Task: estimate the SevenNet-0 (machine-learned potential) result for the (110) surface plane of NbRhRuSc (space group No. 216) (6.7 Å film).
Answer: surface energy 1.45 J/m2

Q: What does MACE-MPA-0 (machine-learned potential) give for the (010) surface plane of O4SiSn (space group No. 65) (12.9 Å film)?
A: The surface energy is 1.08 J/m2.

Q: What does r²SCAN give for the (100) surface plane of HfLaN3Nb (space group No. 11) (11.1 Å film)?
A: The surface energy is 2.20 J/m2.

Q: What does optB88-vdW give for the (100) surface of SrAuP (space group Immm) (6.4 Å film) (remark: doubtful: it includes the strain energy of another functional's geometry)?
A: The surface energy is 1.10 J/m2.